First-principles data

PET-OMat-S (machine-learned potential) run on BePb₄SSe₄ (R3m, rhombohedral) (remark: without LO-TO splitting) finished: highest optical phonon frequency at Γ = 350 cm⁻¹
HSE06 run on Cs2CdGeS4 (I-4) (remark: without LO-TO splitting) finished: highest optical phonon frequency at Γ = 380 cm⁻¹
PBEsol run on HfZr3Ag8 (Immm) (remark: without LO-TO splitting) finished: highest optical phonon frequency at Γ = 201 cm⁻¹
r2SCAN run on Se₄Si₃ (Pbam, orthorhombic), ε_[010] = -1.6%, uniaxial (remark: without LO-TO splitting) finished: highest optical phonon frequency at Γ = 385 cm⁻¹
HSE06 run on L12 Rh₃Ti (remark: without LO-TO splitting) finished: highest optical phonon frequency at Γ = 234 cm⁻¹
PET-OMat-S (machine-learned potential) run on Bi₃GaZr₂ (P-4m2, tetragonal) (remark: without LO-TO splitting) finished: highest optical phonon frequency at Γ = 168 cm⁻¹
HISS run on Mo₄NbSi (Amm2, orthorhombic), ε_[001] = +2%, uniaxial (remark: without LO-TO splitting) finished: highest optical phonon frequency at Γ = 345 cm⁻¹
PET-OMat-S (machine-learned potential) run on NaNiO₂ (P2₁/c, monoclinic), shear strain of +4.5% between the [100] and [010] directions (remark: without LO-TO splitting) finished: highest optical phonon frequency at Γ = 550 cm⁻¹
r2SCAN run on Ni₂Si₂Y (I4/mmm, tetragonal), +2% biaxial strain in (110), no Poisson relaxation (remark: without LO-TO splitting) finished: highest optical phonon frequency at Γ = 346 cm⁻¹
r2SCAN run on Cu₂SrTe₂ (I4/mmm, tetragonal), ε_[100] = +1.2%, uniaxial (remark: without LO-TO splitting) finished: highest optical phonon frequency at Γ = 142 cm⁻¹
PET-OMAD-S+D3(BJ) (machine-learned potential) run on Zr2N2Se (P63/mmc), -1% biaxial strain in the (0001) plane (remark: without LO-TO splitting) finished: highest optical phonon frequency at Γ = 614 cm⁻¹
r2SCAN run on Ga2AlB2Sb5 (R3m) (remark: without LO-TO splitting) finished: highest optical phonon frequency at Γ = 572 cm⁻¹